DFT results

## dissociative electron capture by MoCl(NH2) in the gas phase giving MoCl + NH2⁻
B2GP-PLYP-D3(BJ)//ωB97X-D3(BJ) results
remark: not checked against measurements
reaction threshold energy from thermochemistry at 0 K: 2.78 eV